gaseous ZnS, name: zinc monosulfide
functional: B2GP-PLYP-D3(BJ)//ωB97X-D3(BJ)
remark: not checked against measurements
vertical ionization energy: 8.66 eV
adiabatic ionization potential: 8.60 eV
vertical electron affinity: 2.24 eV
vertical photodetachment energy of the anion: 2.32 eV

gaseous AlH2(SMe), name: dihydrido(methanethiolato)aluminium
functional: PBE0-D3(BJ)//ωB97X-D3(BJ)
remark: not checked against measurements
vertical ionization energy: 9.36 eV
adiabatic ionization potential: 8.93 eV
electron affinity E(optimized neutral) − E(optimized anion): 0.50 eV
vertical photodetachment energy of the anion: 1.27 eV